Calculated properties

Crystal	Symmetry	Method	Result
MnCoPtNi	Pmmm, no. 47	GGA-PBEsol	lowest q = 0 optical phonon frequency ν_opt (minus sign if imaginary) 156.5 1/cm
ordered Mo0.75W0.25O3	P1, no. 1	HSE	average electron effective mass 0.59 m_e